First-principles data

Within GAM, the (100) surface of WMo2O6 in #136 (4.9 Å slab) is found to have a calculated band gap of 0.00 eV.
A Va(Ni)^{×} center (site 4 of 4) in RhCoNi4Al6 in #25 (24-atom simulation cell) was studied in rMS-RPBEl (remark: doubtful), where its cell spin magnetic moment equals 1.923 μB.
Within MS-B86bl, a Va(As)^{×} center in As2Te5 in #12 (35-atom simulation cell) is found to have a DOS within ~0.4 eV of EF of 0.326 states/eV per atom.
An As(S) center in CrAg3S4 in #121 (1-in-16 replacement) was studied in vdW-DF-C09, where its DOS within ~0.4 eV of EF equals 0.376 states/eV per atom, its spin polarization around the Fermi energy equals 48.57 %, its cell spin magnetic moment equals 3.183 μB and its maximum site-projected spin moment equals 1.275 μB.
Within DSH, ScIn2Ga3N6 in P3m1 is found to have a calculated max. energy gap near EF of 1.887 eV and a calculated ε(lowest unoccupied) − ε(highest occupied) of 1.887 eV.
BaOsFeO6 in #149 was studied in HSE06 hybrid DFT (remark: doubtful: the run may have ended in a false, metastable or unconverged electronic or spin state), where its maximum site-projected spin moment equals 1.244 μB.
Within PET-OMat-S (machine-learned potential), Ta2V6Pd in #71 is found to have a volume of 14.7 Å^3/atom.
Within HSE06 hybrid DFT, the (100) surface of arsenopyrite-type RhP2 (10.6 Å slab) (remark: doubtful: it includes the strain energy of another functional's geometry) is found to have a surface energy γ of 1.30 J/m².
RhPS in #198 was studied in HSE06 hybrid DFT, where its volume equals 14.8 Å^3/atom.
Within DFT (PBEsol), CdZn5Se4TeS in #143 is found to have a polycrystalline longitudinal elastic wave velocity vl of 4.220 km s⁻¹, a polycrystalline shear wave velocity of 2.175 km s⁻¹ and a Debye temperature from elastic wave velocities of 252.9 K.
Within HSE06 hybrid DFT, a Be(O) center in cubic MgO2 (6.25% Be-doped) is found to have a unit cell dimension a of 4.907 Å, a mean nearest-neighbor distance dNN of the dopant site of 1.373 Å and an atomic volume change ΔΩ/Ω0 of 4.577 %.
Within DFT (PBEsol), a C(i)^{×} center in VW2Si6 in #21 (36-atom cell, chemical potentials of the pure elements) is found to have a formation enthalpy of 4.20 eV.
Within r2SCAN meta-GGA, CdHg2ZnS4 in #5 is found to have an effective mass of electrons of 0.09 m_0.
Within DFT (PBEsol), the (100) surface of W3Si4 in I4/mmm (4.8 Å film) is found to have a surface energy γ of 3.07 J/m².
Within vdW-DF-C09, KRb2Ag3O6 in #10 is found to have an effective mass of electrons of 0.72 m_0.
Sn2Si3GeSe12 in #1 was studied in DFT (PBEsol), where its E_form equals -0.30 eV/atom.